{"compound": "In2AlPSb2", "space_group": "Cm", "system": "neutral Sb vacancy (site 1 of 4), 36-atom cell, from the pure elements", "method": "LDA", "remark": "doubtful: it includes the strain energy of another functional's geometry", "formation energy [eV]": 2.4}
{"compound": "Ni8Zn3Zr", "space_group": "P3m1", "system": "neutral nickel vacancy (site 1 of 4), relative to the pure elements, supercell of 36 atoms", "method": "LDA", "remark": "doubtful: it includes the strain energy of another functional's geometry", "formation energy [eV]": 1.7}
{"compound": "GaTe5Y6", "space_group": "C2/m", "system": "neutral yttrium vacancy (site 2 of 2), relative to the pure elements, supercell of 36 atoms", "method": "r²SCAN+SOC", "remark": "doubtful: it includes the strain energy of another functional's geometry", "formation energy [eV]": 1.6}
{"compound": "SSc2Se", "space_group": "P63/mmc", "system": "neutral selenium vacancy, relative to the pure elements, supercell of 32 atoms", "method": "MACE-MPA-0 (machine-learned potential)", "formation energy [eV]": 3.9}
{"compound": "Ti4SbN2S", "space_group": "P-6m2", "system": "neutral Sb vacancy, 32-atom cell, from the pure elements", "method": "r²SCAN+SOC", "formation energy [eV]": 1.3}
{"compound": "Ti6TaAlC4", "space_group": "P-6m2", "system": "neutral Ti-on-Ta antisite, 48-atom cell, from the pure elements", "method": "r²SCAN+D3(BJ)-ATM", "formation energy [eV]": -0.1}
{"compound": "Ba3BiO9Rh2", "space_group": "P-3m1", "system": "neutral barium vacancy (site 2 of 2), relative to the pure elements, supercell of 30 atoms", "method": "r2SCAN", "formation energy [eV]": 8.1}
{"compound": "Ba4CaF10", "space_group": "I4/m", "system": "neutral fluorine vacancy (7-fold site), relative to the pure elements, supercell of 30 atoms", "method": "HSE06", "formation energy [eV]": 6.6}